First-principles data

Within r2SCAN+U, InWO4 in Cmmm (remark: the magnetic order is undecided) is found to have a maximum magnetic moment on an individual atom of 0.45 μ_B, a magnetization of 0.16 T and a ferromagnetic stabilization energy relative to the lowest competing magnetic order of 0.0 meV per magnetic atom.